Calculated properties

formula  symmetry  case  functional  remark  mean electron mass [m_e]
BaO6SnSrTi  F-43m  -  DFT (LDA)  doubtful  2.97
Fr2Te3Zn2  C2/m  -  mBEEF  -  0.38
AgCs4Li3Te8Ti2  C2  -  DFT-PBEsol  -  1.88
Ga2O7Si2  C2/m  -  DFT-PBEsol  -  0.37
Pb4SeTe3  P-1  -  DFT-PBEsol  doubtful  0.12
SrGeF  C2/m  -  DFT-r2SCAN  -  0.09
O5SeU  P2_1/m  -  rVV10  doubtful  6.71
Cs2Mg2Zn6As3P3  C2  -  DFT (LDA)  -  0.21
O3PbRu  P2_1/m  -  HSE12  doubtful  1.45
Ca5S6Sr  C2/m  -  DFT-r2SCAN  doubtful  0.42
Hf2S4Se2Zr  Cm  -  r2SCAN+rVV10  doubtful  0.58
AuBa2IO2  R-3m  -  BEEF-vdW  -  0.70
Ga2Al3As3Sb2  Imm2  -  DFT-PBEsol  -  0.08
Mg2VI6  C2/m  -  DFT (LDA)  -  1.38
CdS4SeZn4  I-4m2  -  DFT-PBEsol  -  0.14
AsK2PSi  Ima2  -  revTPSS  -  0.76
At2Br5Cl  Cm  -  SCAN+rVV10  -  0.59
AlGa2InP3Sb  Pm  -  DFT-HSE06  -  0.16
β-CuI  P-3m1  atomically thin sheet, 2 layers  r2SCAN+D3(BJ)  -  0.33
At4MgSn  C2/m  -  MGGAC  -  0.33
AsCaLaSe  R3m  -  DFT-r2SCAN  -  0.36
BeOsSi  I4mm  -  DFT-HSE06  -  0.51
O2STeZr2  Imma  -  r2SCAN+D3(BJ)  -  0.42
SnTe4Y2  C2/m  -  DFT-r2SCAN  doubtful  0.30